First-principles data

cobalt tin antimonide Co$_{3}$Sn$_{5}$Sb (space group P2/m, #10) / DFT (r2SCAN) / N(E$_{F}$) with SOC 0.45 per eV per atom
CdSnSbAs (space group R3m, #160) / r2SCAN+rVV10 / N(E$_{F}$) with SOC 0.016 per eV per atom